Na3MoO3F3 [R3, No. 146], neutral missing F atom, periodic cell with 30 atoms; DFT (LDA); total spin moment ms of the cell: 0.945 μB; largest on-site spin moment: 0.555 μB
HfZr2Pt4Sb4 [Fmm2, No. 42], Co on the Pt site, 1 in every 12 substituted; r2SCAN+rVV10 (remark: doubtful); total spin moment ms of the cell: 0.300 μB; largest on-site spin moment: 0.228 μB
Al6BAs7 [R3m, No. 160], Zn on the Al site (site 2 of 6), 1 in every 24 substituted; DFT-PBEsol (remark: doubtful); total spin moment ms of the cell: 0.472 μB; largest on-site spin moment: 0.048 μB
NaH4AsO5 [P2_1/m, No. 11], Si on the As site, 1 in every 4 substituted; DFT (r2SCAN); total spin moment ms of the cell: 1 μB; largest on-site spin moment: 0.592 μB
Ga3N2P [Cm], Si substituting for N (site 3 of 4), 1 in 12; r2SCAN0; total spin moment ms of the cell: 1 μB; largest on-site spin moment: 0.230 μB
GaNbO4 [C2/m, No. 12], Sn on the Ga site, 1 in every 6 substituted; DFT (r2SCAN); total spin moment ms of the cell: 1 μB; largest on-site spin moment: 0.217 μB
InAl2NP2 [Imm2, No. 44], Sn on the In site, 1 in every 5 substituted; DFT (r2SCAN) (remark: doubtful: the moment doesn't fit the electron count, so bands are partly filled on this k-mesh); total spin moment ms of the cell: 0.778 μB; largest on-site spin moment: 0.110 μB
LaCo [P6_3/mmc, No. 194], Ir on the Co site, 1 in every 16 substituted; DFT-PBEsol (remark: doubtful); total spin moment ms of the cell: 7.886 μB
SrCaU2O8 [P2/m, No. 10], N on the O site (site 2 of 4), 1 in every 16 substituted; DFT (r2SCAN); total spin moment ms of the cell: 1 μB; largest on-site spin moment: 0.551 μB
K6CdTe4 [P6_3mc, No. 186], neutral missing K atom (9-fold site), periodic cell with 44 atoms; SOGGA (remark: doubtful); total spin moment ms of the cell: 0.491 μB; largest on-site spin moment: 0.036 μB
HfZrS2Se2 [P2/m, No. 10], Bi on the Se site (next to 3 Zr), 1 in every 8 substituted; DFT (LDA) (remark: doubtful); total spin moment ms of the cell: 0.002 μB; largest on-site spin moment: 0.000 μB
Y4Sc3InN8 [Imm2, No. 44], Sr on the Y site (site 2 of 4), 1 in every 8 substituted; BLYP (remark: doubtful); total spin moment ms of the cell: 0.471 μB; largest on-site spin moment: 0.050 μB
monoclinic GaTe, Hg on the Ga site (site 1 of 3), 1 in every 18 substituted; r2SCAN+D3(BJ) (remark: doubtful); total spin moment ms of the cell: 0.251 μB; largest on-site spin moment: 0.031 μB
SrGa2B2O7 [R32], Ge substituting for Ga, 12.5% Ge; r2SCAN+rVV10; total spin moment ms of the cell: 1 μB; largest on-site spin moment: 0.158 μB
stannite Cu2CdSnSe4 [I-42m], Ru substituting for Cu, 1 in 8; DFT (r2SCAN) (remark: doubtful); total spin moment ms of the cell: 2.926 μB; largest on-site spin moment: 1.655 μB
Ag2CdSiSe4 [I-42m, No. 121], Pt on the Ag site, 1 in every 8 substituted; MGGAC (remark: doubtful); total spin moment ms of the cell: 0.985 μB; largest on-site spin moment: 0.533 μB
K4AgAuP2 [C2/m, No. 12], neutral missing K atom, periodic cell with 32 atoms; r2SCAN+D3(BJ); total spin moment ms of the cell: 1 μB; largest on-site spin moment: 0.086 μB
In2S3 [R-3c, No. 167], Ru on the In site, 1 in every 12 substituted; DFT (r2SCAN); total spin moment ms of the cell: 1.001 μB; largest on-site spin moment: 0.711 μB
double perovskite Cs2NaErCl6, La on the Er site, 1 in every 4 substituted; DFT (r2SCAN); total spin moment ms of the cell: 9 μB; largest on-site spin moment: 2.958 μB
CsNaTlBi [R3m, No. 160], Se on the Bi site, 1 in every 8 substituted; DFT (r2SCAN); total spin moment ms of the cell: 1 μB; largest on-site spin moment: 0.114 μB
EuFCl [P4/nmm], S substituting for Cl, 1 in 8; DFT-PBEsol; total spin moment ms of the cell: 55 μB; largest on-site spin moment: 6.706 μB
Fe5Si3 [P63/mcm], Co substituting for Si, 1 in 12; hybrid DFT (HSE06); total spin moment ms of the cell: 49.68 μB
Ca2Al2Se5 [P-3m1], Zn substituting for Al, 1 in 8; PBEsol+D3(BJ) (remark: doubtful); total spin moment ms of the cell: 0.492 μB; largest on-site spin moment: 0.075 μB
NaSr2TlCl6 [R3], Ag substituting for Sr (site 2 of 2), 1 in 8; vdW-DF-C09; total spin moment ms of the cell: 1 μB; largest on-site spin moment: 0.279 μB